Calculated properties

gaseous ZnMe(SMe), name: (methanethiolato)(methyl)zinc
functional: G0W0@ωB97X-D3(BJ)//ωB97X-D3(BJ)
remark: not checked against measurements
binding energy of occupied level 2 counted down from the HOMO, degenerate levels counted once: 9.7 eV
binding energy of occupied level 3 counted down from the HOMO, degenerate levels counted once: 11.2 eV
binding energy of occupied level 4 counted down from the HOMO, degenerate levels counted once: 12.5 eV
binding energy of occupied level 5 counted down from the HOMO, degenerate levels counted once: 13.9 eV
binding energy of occupied level 6 counted down from the HOMO, degenerate levels counted once: 14.9 eV
binding energy of occupied level 7 counted down from the HOMO, degenerate levels counted once: 14.9 eV

gaseous SnMe3(OPh), name: trimethyl(phenoxo)tin
functional: G0W0@ωB97X-D3(BJ)//ωB97X-D3(BJ)
remark: not checked against measurements
binding energy of occupied level 2 counted down from the HOMO, degenerate levels counted once: 8.9 eV
binding energy of occupied level 3 counted down from the HOMO, degenerate levels counted once: 10.3 eV
binding energy of occupied level 4 counted down from the HOMO, degenerate levels counted once: 10.5 eV
binding energy of occupied level 5 counted down from the HOMO, degenerate levels counted once: 10.8 eV
binding energy of occupied level 6 counted down from the HOMO, degenerate levels counted once: 11.4 eV
binding energy of occupied level 7 counted down from the HOMO, degenerate levels counted once: 12.3 eV

gaseous InCl3(PMe3), name: trichloro(trimethylphosphine)indium
functional: G0W0@ωB97X-D3(BJ)//ωB97X-D3(BJ)
remark: not checked against measurements
binding energy of occupied level 2 counted down from the HOMO, degenerate levels counted once: 10.9 eV
binding energy of occupied level 3 counted down from the HOMO, degenerate levels counted once: 11.0 eV
binding energy of occupied level 4 counted down from the HOMO, degenerate levels counted once: 12.0 eV
binding energy of occupied level 5 counted down from the HOMO, degenerate levels counted once: 13.5 eV
binding energy of occupied level 6 counted down from the HOMO, degenerate levels counted once: 14.4 eV
binding energy of occupied level 7 counted down from the HOMO, degenerate levels counted once: 15.1 eV

gaseous AlMe2(OtBu), name: (tert-butoxo)dimethylaluminium
functional: G0W0@ωB97X-D3(BJ)//ωB97X-D3(BJ)
remark: not checked against measurements
binding energy of occupied level 2 counted down from the HOMO, degenerate levels counted once: 10.2 eV
binding energy of occupied level 3 counted down from the HOMO, degenerate levels counted once: 10.6 eV
binding energy of occupied level 4 counted down from the HOMO, degenerate levels counted once: 12.0 eV
binding energy of occupied level 5 counted down from the HOMO, degenerate levels counted once: 12.5 eV
binding energy of occupied level 6 counted down from the HOMO, degenerate levels counted once: 13.1 eV
binding energy of occupied level 7 counted down from the HOMO, degenerate levels counted once: 13.7 eV

gaseous SbMe2(NEtMe), name: (ethylmethylamido)dimethylantimony
functional: G0W0@ωB97X-D3(BJ)//ωB97X-D3(BJ)
remark: not checked against measurements
binding energy of occupied level 2 counted down from the HOMO, degenerate levels counted once: 8.7 eV
binding energy of occupied level 3 counted down from the HOMO, degenerate levels counted once: 10.7 eV
binding energy of occupied level 4 counted down from the HOMO, degenerate levels counted once: 11.1 eV
binding energy of occupied level 5 counted down from the HOMO, degenerate levels counted once: 12.3 eV
binding energy of occupied level 6 counted down from the HOMO, degenerate levels counted once: 13.0 eV
binding energy of occupied level 7 counted down from the HOMO, degenerate levels counted once: 13.7 eV

gaseous GaMe2(StBu), name: (tert-butanethiolato)dimethylgallium
functional: G0W0@ωB97X-D3(BJ)//ωB97X-D3(BJ)
remark: not checked against measurements
binding energy of occupied level 2 counted down from the HOMO, degenerate levels counted once: 9.5 eV
binding energy of occupied level 3 counted down from the HOMO, degenerate levels counted once: 10.0 eV
binding energy of occupied level 4 counted down from the HOMO, degenerate levels counted once: 11.1 eV
binding energy of occupied level 5 counted down from the HOMO, degenerate levels counted once: 12.1 eV
binding energy of occupied level 6 counted down from the HOMO, degenerate levels counted once: 13.2 eV
binding energy of occupied level 7 counted down from the HOMO, degenerate levels counted once: 13.5 eV

gaseous InCl3(py), name: trichloro(pyridine)indium
functional: G0W0@ωB97X-D3(BJ)//ωB97X-D3(BJ)
remark: not checked against measurements
binding energy of occupied level 2 counted down from the HOMO, degenerate levels counted once: 11.2 eV
binding energy of occupied level 3 counted down from the HOMO, degenerate levels counted once: 11.3 eV
binding energy of occupied level 4 counted down from the HOMO, degenerate levels counted once: 11.9 eV
binding energy of occupied level 5 counted down from the HOMO, degenerate levels counted once: 12.3 eV
binding energy of occupied level 6 counted down from the HOMO, degenerate levels counted once: 12.3 eV
binding energy of occupied level 7 counted down from the HOMO, degenerate levels counted once: 12.4 eV

gaseous SbI3, name: antimony triiodide
functional: G0W0@ωB97X-D3(BJ)//ωB97X-D3(BJ)
remark: not checked against measurements
binding energy of occupied level 2 counted down from the HOMO, degenerate levels counted once: 9.6 eV
binding energy of occupied level 3 counted down from the HOMO, degenerate levels counted once: 10.4 eV
binding energy of occupied level 4 counted down from the HOMO, degenerate levels counted once: 11.5 eV
binding energy of occupied level 5 counted down from the HOMO, degenerate levels counted once: 12.2 eV
binding energy of occupied level 6 counted down from the HOMO, degenerate levels counted once: 17.2 eV
binding energy of occupied level 7 counted down from the HOMO, degenerate levels counted once: 21.2 eV